{"formula": "BFN₂Sr₂", "sg": "Pnma", "xc": "r2SCAN", "single-axis r.m.s. amplitude of vibration of Sr at 0 K [pm]": 4.2, "single-axis r.m.s. amplitude of vibration of Sr at 300 K [pm]": 9.4}
{"formula": "β-aluminum titanate", "sg": "Cmcm", "xc": "r2SCAN", "single-axis r.m.s. amplitude of vibration of O at 0 K [pm]": 5.2, "single-axis r.m.s. amplitude of vibration of O at 300 K [pm]": 6.9, "single-axis r.m.s. amplitude of vibration of Al at 0 K [pm]": 4.3, "single-axis r.m.s. amplitude of vibration of Al at 300 K [pm]": 6.0, "single-axis r.m.s. amplitude of vibration of Ti at 0 K [pm]": 3.6, "single-axis r.m.s. amplitude of vibration of Ti at 300 K [pm]": 5.5}
{"formula": "Ba2InTaO6", "sg": "Fm-3m", "xc": "r2SCAN", "single-axis r.m.s. amplitude of vibration of O at 0 K [pm]": 6.1, "single-axis r.m.s. amplitude of vibration of O at 300 K [pm]": 9.3, "single-axis r.m.s. amplitude of vibration of In at 0 K [pm]": 3.0, "single-axis r.m.s. amplitude of vibration of In at 300 K [pm]": 5.4, "single-axis r.m.s. amplitude of vibration of Ba at 0 K [pm]": 3.6, "single-axis r.m.s. amplitude of vibration of Ba at 300 K [pm]": 8.0}
{"formula": "CaO₄Y₂", "sg": "Fd3̄m", "xc": "r2SCAN", "single-axis r.m.s. amplitude of vibration of O at 0 K [pm]": 5.5, "single-axis r.m.s. amplitude of vibration of O at 300 K [pm]": 7.8, "single-axis r.m.s. amplitude of vibration of Ca at 0 K [pm]": 4.7, "single-axis r.m.s. amplitude of vibration of Ca at 300 K [pm]": 7.9, "single-axis r.m.s. amplitude of vibration of Y at 0 K [pm]": 3.5, "single-axis r.m.s. amplitude of vibration of Y at 300 K [pm]": 6.9}
{"formula": "Ba(PF6)F", "sg": "P-1", "xc": "r2SCAN", "single-axis r.m.s. amplitude of vibration of F at 0 K [pm]": 6.9, "single-axis r.m.s. amplitude of vibration of F at 300 K [pm]": 15.5, "single-axis r.m.s. amplitude of vibration of P at 0 K [pm]": 4.7, "single-axis r.m.s. amplitude of vibration of P at 300 K [pm]": 11.4, "single-axis r.m.s. amplitude of vibration of Ba at 0 K [pm]": 4.1, "single-axis r.m.s. amplitude of vibration of Ba at 300 K [pm]": 11.7}
{"formula": "ordered W₀.₂₅Mo₀.₇₅S₂", "sg": "P6̄m2", "xc": "r2SCAN", "single-axis r.m.s. amplitude of vibration of S at 0 K [pm]": 4.4, "single-axis r.m.s. amplitude of vibration of S at 300 K [pm]": 7.3, "single-axis r.m.s. amplitude of vibration of Mo at 0 K [pm]": 3.1, "single-axis r.m.s. amplitude of vibration of Mo at 300 K [pm]": 6.3, "single-axis r.m.s. amplitude of vibration of W at 0 K [pm]": 2.7, "single-axis r.m.s. amplitude of vibration of W at 300 K [pm]": 6.1}
{"formula": "In3AlAs4", "sg": "P-43m", "xc": "r2SCAN", "single-axis r.m.s. amplitude of vibration of Al at 0 K [pm]": 5.3, "single-axis r.m.s. amplitude of vibration of Al at 300 K [pm]": 9.9, "single-axis r.m.s. amplitude of vibration of As at 0 K [pm]": 4.2, "single-axis r.m.s. amplitude of vibration of As at 300 K [pm]": 9.6, "single-axis r.m.s. amplitude of vibration of In at 0 K [pm]": 4.1, "single-axis r.m.s. amplitude of vibration of In at 300 K [pm]": 10.6}
{"formula": "zirconium oxide phosphate (Zr₂O(PO₄)₂)", "sg": "Cmce", "xc": "r2SCAN", "single-axis r.m.s. amplitude of vibration of O at 0 K [pm]": 6.0, "single-axis r.m.s. amplitude of vibration of O at 300 K [pm]": 9.5, "single-axis r.m.s. amplitude of vibration of P at 0 K [pm]": 3.8, "single-axis r.m.s. amplitude of vibration of P at 300 K [pm]": 6.1, "single-axis r.m.s. amplitude of vibration of Zr at 0 K [pm]": 3.2, "single-axis r.m.s. amplitude of vibration of Zr at 300 K [pm]": 6.1}
{"formula": "barium antimonate (BaSb₂O₆)", "sg": "P3̄1m", "xc": "r2SCAN", "single-axis r.m.s. amplitude of vibration of O at 0 K [pm]": 5.7, "single-axis r.m.s. amplitude of vibration of O at 300 K [pm]": 9.5, "single-axis r.m.s. amplitude of vibration of Sb at 0 K [pm]": 3.1, "single-axis r.m.s. amplitude of vibration of Sb at 300 K [pm]": 7.2, "single-axis r.m.s. amplitude of vibration of Ba at 0 K [pm]": 3.9, "single-axis r.m.s. amplitude of vibration of Ba at 300 K [pm]": 9.5}
{"formula": "zinc blende beryllium telluride", "xc": "r2SCAN", "single-axis r.m.s. amplitude of vibration of Be at 0 K [pm]": 6.9, "single-axis r.m.s. amplitude of vibration of Be at 300 K [pm]": 10.1, "single-axis r.m.s. amplitude of vibration of Te at 0 K [pm]": 3.6, "single-axis r.m.s. amplitude of vibration of Te at 300 K [pm]": 8.4}
{"formula": "PbTi3O7", "sg": "P21/m", "xc": "r2SCAN", "single-axis r.m.s. amplitude of vibration of O at 0 K [pm]": 5.7, "single-axis r.m.s. amplitude of vibration of O at 300 K [pm]": 8.1, "single-axis r.m.s. amplitude of vibration of Ti at 0 K [pm]": 3.9, "single-axis r.m.s. amplitude of vibration of Ti at 300 K [pm]": 6.7, "single-axis r.m.s. amplitude of vibration of Pb at 0 K [pm]": 3.5, "single-axis r.m.s. amplitude of vibration of Pb at 300 K [pm]": 9.4}
{"formula": "Ruddlesden-Popper Ba₂O₄Zr", "xc": "r2SCAN", "single-axis r.m.s. amplitude of vibration of O at 0 K [pm]": 6.7, "single-axis r.m.s. amplitude of vibration of O at 300 K [pm]": 11.1, "single-axis r.m.s. amplitude of vibration of Zr at 0 K [pm]": 3.2, "single-axis r.m.s. amplitude of vibration of Zr at 300 K [pm]": 6.1, "single-axis r.m.s. amplitude of vibration of Ba at 0 K [pm]": 3.8, "single-axis r.m.s. amplitude of vibration of Ba at 300 K [pm]": 8.8}
{"formula": "ordered GaSb₀.₇₅As₀.₂₅", "sg": "I4̄2m", "xc": "r2SCAN", "single-axis r.m.s. amplitude of vibration of Ga at 0 K [pm]": 4.4, "single-axis r.m.s. amplitude of vibration of Ga at 300 K [pm]": 10.2, "single-axis r.m.s. amplitude of vibration of As at 0 K [pm]": 4.1, "single-axis r.m.s. amplitude of vibration of As at 300 K [pm]": 9.2, "single-axis r.m.s. amplitude of vibration of Sb at 0 K [pm]": 3.8, "single-axis r.m.s. amplitude of vibration of Sb at 300 K [pm]": 9.4}
{"formula": "AlGaMgSeTe₃", "sg": "P1", "xc": "r2SCAN", "single-axis r.m.s. amplitude of vibration of Se at 0 K [pm]": 4.6, "single-axis r.m.s. amplitude of vibration of Se at 300 K [pm]": 11.6, "single-axis r.m.s. amplitude of vibration of Te at 0 K [pm]": 4.2, "single-axis r.m.s. amplitude of vibration of Te at 300 K [pm]": 11.5}
{"formula": "ordered BaTe₀.₅Se₀.₂₅S₀.₂₅", "sg": "P2/m", "xc": "r2SCAN", "single-axis r.m.s. amplitude of vibration of Ba at 0 K [pm]": 4.1, "single-axis r.m.s. amplitude of vibration of Ba at 300 K [pm]": 10.9}
{"formula": "hafnium oxide (HfO₂)", "sg": "Pca2₁", "xc": "r2SCAN", "single-axis r.m.s. amplitude of vibration of O at 0 K [pm]": 5.1, "single-axis r.m.s. amplitude of vibration of O at 300 K [pm]": 6.8, "single-axis r.m.s. amplitude of vibration of Hf at 0 K [pm]": 2.7, "single-axis r.m.s. amplitude of vibration of Hf at 300 K [pm]": 5.4}
{"formula": "MgZnTe2", "sg": "I-42d", "xc": "r2SCAN", "single-axis r.m.s. amplitude of vibration of Mg at 0 K [pm]": 6.2, "single-axis r.m.s. amplitude of vibration of Mg at 300 K [pm]": 13.1, "single-axis r.m.s. amplitude of vibration of Zn at 0 K [pm]": 5.1, "single-axis r.m.s. amplitude of vibration of Zn at 300 K [pm]": 12.9, "single-axis r.m.s. amplitude of vibration of Te at 0 K [pm]": 4.1, "single-axis r.m.s. amplitude of vibration of Te at 300 K [pm]": 11.4}
{"formula": "ordered Cd₀.₂₅Zn₀.₇₅Se", "sg": "Amm2", "xc": "r2SCAN", "single-axis r.m.s. amplitude of vibration of Zn at 0 K [pm]": 4.9, "single-axis r.m.s. amplitude of vibration of Zn at 300 K [pm]": 11.7, "single-axis r.m.s. amplitude of vibration of Se at 0 K [pm]": 4.3, "single-axis r.m.s. amplitude of vibration of Se at 300 K [pm]": 10.3, "single-axis r.m.s. amplitude of vibration of Cd at 0 K [pm]": 4.6, "single-axis r.m.s. amplitude of vibration of Cd at 300 K [pm]": 12.9}
{"formula": "ordered W₀.₈₇₅Mo₀.₁₂₅Se₂", "sg": "P6̄m2", "xc": "r2SCAN", "single-axis r.m.s. amplitude of vibration of Se at 0 K [pm]": 3.6, "single-axis r.m.s. amplitude of vibration of Se at 300 K [pm]": 7.4, "single-axis r.m.s. amplitude of vibration of Mo at 0 K [pm]": 3.1, "single-axis r.m.s. amplitude of vibration of Mo at 300 K [pm]": 6.6, "single-axis r.m.s. amplitude of vibration of W at 0 K [pm]": 2.7, "single-axis r.m.s. amplitude of vibration of W at 300 K [pm]": 6.6}
{"formula": "calcium metasilicate-walstromite", "xc": "r2SCAN", "single-axis r.m.s. amplitude of vibration of O at 0 K [pm]": 5.7, "single-axis r.m.s. amplitude of vibration of O at 300 K [pm]": 9.0, "single-axis r.m.s. amplitude of vibration of Si at 0 K [pm]": 4.2, "single-axis r.m.s. amplitude of vibration of Si at 300 K [pm]": 7.2, "single-axis r.m.s. amplitude of vibration of Ca at 0 K [pm]": 4.9, "single-axis r.m.s. amplitude of vibration of Ca at 300 K [pm]": 8.8}
{"formula": "calcite-type cadmium carbonate", "xc": "r2SCAN", "single-axis r.m.s. amplitude of vibration of C at 0 K [pm]": 5.2, "single-axis r.m.s. amplitude of vibration of C at 300 K [pm]": 9.0, "single-axis r.m.s. amplitude of vibration of O at 0 K [pm]": 6.3, "single-axis r.m.s. amplitude of vibration of O at 300 K [pm]": 11.1, "single-axis r.m.s. amplitude of vibration of Cd at 0 K [pm]": 3.9, "single-axis r.m.s. amplitude of vibration of Cd at 300 K [pm]": 9.1}
{"formula": "AsPSnZn", "sg": "I2₁2₁2₁", "xc": "r2SCAN", "single-axis r.m.s. amplitude of vibration of P at 0 K [pm]": 4.9, "single-axis r.m.s. amplitude of vibration of P at 300 K [pm]": 9.0, "single-axis r.m.s. amplitude of vibration of Zn at 0 K [pm]": 4.8, "single-axis r.m.s. amplitude of vibration of Zn at 300 K [pm]": 10.5, "single-axis r.m.s. amplitude of vibration of As at 0 K [pm]": 4.1, "single-axis r.m.s. amplitude of vibration of As at 300 K [pm]": 9.1}
{"formula": "half-Heusler titanium cobalt antimonide", "xc": "r2SCAN", "single-axis r.m.s. amplitude of vibration of Ti at 0 K [pm]": 4.0, "single-axis r.m.s. amplitude of vibration of Ti at 300 K [pm]": 6.5, "single-axis r.m.s. amplitude of vibration of Co at 0 K [pm]": 3.7, "single-axis r.m.s. amplitude of vibration of Co at 300 K [pm]": 6.2, "single-axis r.m.s. amplitude of vibration of Sb at 0 K [pm]": 3.1, "single-axis r.m.s. amplitude of vibration of Sb at 300 K [pm]": 6.1}
{"formula": "ordered In₀.₁₂₅Ga₀.₈₇₅As", "sg": "F4̄3m", "xc": "r2SCAN", "single-axis r.m.s. amplitude of vibration of Ga at 0 K [pm]": 4.3, "single-axis r.m.s. amplitude of vibration of Ga at 300 K [pm]": 9.3, "single-axis r.m.s. amplitude of vibration of As at 0 K [pm]": 4.0, "single-axis r.m.s. amplitude of vibration of As at 300 K [pm]": 8.6, "single-axis r.m.s. amplitude of vibration of In at 0 K [pm]": 4.0, "single-axis r.m.s. amplitude of vibration of In at 300 K [pm]": 9.8}